Computed values

WC run on Ag2Cr2SiS6 [C2/m], (010) surface, 5.1 Å film (remark: not the ground state) finished: maximum local spin moment = 3.144 μ_B
r2SCAN meta-GGA run on rhabdophane-type lanthanum phosphate, Sn substitutional on P, 1 of 6 replaced finished: net spin magnetic moment per cell = 1 μ_B, maximum local spin moment = 0.103 μ_B
HSE06 hybrid DFT run on hexagonal YAuIn [#189], (10-10) facet, t_film = 13.2 Å finished: DOS within ~0.2 eV of E_F = 0.485 states/eV per atom
mBEEF run on La6In2CO [Fm-3m], Cl substituting for C, 1 in 4 (remark: doubtful: it includes the strain energy of another functional's geometry) finished: substitution energy = -1.7 eV
GW (G₀W₀@HSE06) run on monoclinic SnGe7Se8 [#8] finished: calculated band-gap energy = 1.3 eV
MACE-MPA-0 (machine-learned potential) run on L12 FePd3, Zn substitutional on Pd, 1 of 24 replaced finished: substitution energy = -0.6 eV
HISS run on tetragonal Ta4FeCo [#97], (100) facet, t_film = 12.1 Å (remark: doubtful: it includes the strain energy of another functional's geometry) finished: surface energy = 3.2 J/m²
rVV10 run on Sn2ZnO3 [Pmmn], sheet, 2 layers finished: E_vac − E_CBM = 3.1 eV